First-principles data

A (110) slab of Ag₂CuSnSe₄ (I4̄, No. 82) (terminated by a half layer of Se, with AgSn beneath and, on the other side, terminated by a half layer of Se, with AgCuSe₂ beneath) was studied in r²SCAN+rVV10, where its mean E_surf equals 0.62 J m⁻² and its mean tensile surface stress averaged over in-plane directions equals 0.1 N/m. Within r²SCAN+rVV10, a disordered solid solution of (SbₓRh₁₋ₓ)₂Te₃ (x = 0.875) (R3̄m, No. 166) is found to have a mean Sb–Te NN distance of 3.08 Å and a mean Rh–Te NN distance of 2.71 Å. A (110) slab of GaP₂O₆F (C2/c, No. 15) (O-terminated, with PO beneath, from the bulk band edges) was studied in r2SCAN meta-GGA, where its ionization potential equals 10.56 eV. Within r²SCAN+rVV10, a (100) slab of sulvanite Cu₃NbTe₄ (P4̄3m, No. 215) (terminated by a half layer of Cu, with 2 Te beneath) is found to have a direction-averaged surface stress (tensile positive) of 0.0 N/m.